* K2Ni3O4 (No. 15): PBE+U net magnetic moment 0.00 μB per atom
* Mn2STe (No. 160), +1.5% shear, axes [0001] and [11-20]: SevenNet-l3i5 (machine-learned potential) energy relative to the unstrained cell 0.200 meV/atom, shear stress 0.162 GPa
* Ta2N (I41/amd): DFT-PBEsol formation energy -0.99 eV per atom [observed: Ta2N (phase not stated): formation enthalpy -272.8 kJ/mol (298 K)]
* Sr4AsNbO8 (No. 12): DFT-PBEsol (remark: doubtful: it includes the strain energy of another functional's geometry) formation energy -2.57 eV per atom
* Al3P2As (P3m1): DFT (LDA) (remark: without LO-TO splitting) highest zone-center phonon frequency 439 cm⁻¹
* InScAlN3 (No. 156): PET-MAD-S 1.6 (machine-learned potential) (remark: without LO-TO splitting) highest zone-center phonon frequency 791 cm⁻¹
* Fe6PtCu (No. 123): vdW-DF-cx net magnetic moment 1.90 μB per atom
* TaGe (No. 216): r2SCAN+rVV10 (remark: without LO-TO splitting) highest zone-center phonon frequency 246 cm⁻¹
* rock-salt PbS: DFT (r2SCAN) formation energy -0.69 eV per atom [observed: formation enthalpy -100.4 kJ/mol (298 K)]
* wurtzite AlSb (P63mc): GW (G0W0 from PBEsol) theoretical band gap 1.61 eV [observed: AlSb (F-43m): band gap 1.58 eV (indirect)]
* KBaZrNbO6 (F-43m), -0.8% biaxial strain in the (001) plane: DFT-PBEsol energy relative to the unstrained cell 2.461 meV/atom, mean in-plane stress, positive in tension -3.349 GPa
* In2GaAlO6 (No. 8): PBE+D3 (remark: doubtful) hole mass (harmonic mean over directions) 2.072 m_e